First-principles data

## reaction Al(CH3)* → Al* + CH3* on Al/Rh-terminated RhAl(110) precovered with 15.8 Al per nm², 1.01 nm² cell
RPBE//rev-vdW-DF2 results
remark: this method puts whole depositions too far uphill; the surface itself rearranges
ΔE_rxn (species adsorbed separately): 0.27 eV

## amorphous phase of In-Ga-Zn-O with 1:3:6 cation stoichiometry, O atom (bonded to 1 Ga and 3 Zn at 1.86 to 2.09 Å), defect-free, quenched sample 8
LAK on r2SCAN geometries results
remark: such values missed their lab check; a learned potential made the glass
NQCC C_Q for ¹⁷O: -2.98 MHz

## A-lanthanum oxide, (Ge_La–Ge_La) defect complex, charge -1, spin 1/2, about C1 symmetry, nucleus: Ge with 3 O at 1.78 to 1.82 Å, part of the defect and with the most spin
PBEsol on HSE06 geometries results
remark: this charge is never the stable one; the isotropic part lacks core polarization
isotropic component of the germanium-73 hyperfine tensor: -483 MHz
b(⁷³Ge) (hyperfine tensor with A∥ = a + 2b): -16.3 MHz

## aqueous conversion of [VO(C6H5O7)(OH)(H2O)]⁻ (distorted octahedral, singlet, ligand bound by 1 alcohol O and 2 carboxyl O, protonated at carboxyl O) to [VO(C6H6O7)(OH)2]⁻ (trigonal bipyramidal, singlet, ligand bound by 1 alcohol O and 1 carboxyl O, protonated at carboxyl O ×2), balanced by liquid water; ligand, in any protonation state: citrate
PBE0-D3(BJ)/SMD//B3LYP-D4 with no outer waters results
remark: not checked against measurements
standard Gibbs free energy change at 25 °C: 1.4 kJ/mol